Q: What does r²SCAN+rVV10 give for a free-standing (111) film of 6 cation layers cut from polar orthorhombic (Pca21) ZrO2 (polar axis c, 1×2 cell, with 2 × (OH⁻ added on the positive face and H⁺ added on the negative face), doped with 2 Al for Zr and 1 O vacancy per 92 Å² cell, dopants in the middle layers) (remark: not checked against measurements; sensitive to the arrangement of H; its sign can depend on which middle layer the dopants took)?
A: The Δ[E_vac(+P face) − E_vac(−P face)] on doping is 0.14 eV.

Task: estimate the r²SCAN+rVV10 result for a substrate-free HfO2 film with a thickness of 6 cation layers, cut parallel to the (111) plane of the polar Pca21 crystal (polar axis c, with 1 × (OH⁻ added on the positive face and H⁺ added on the negative face), doped with 1 Ti for Hf per 45 Å² cell, dopants in the outermost cation layer at the polarization's positive face) (remark: not checked against measurements; sensitive to the arrangement of H).
Answer: Δ[E_vac(+P face) − E_vac(−P face)] on doping 0.02 eV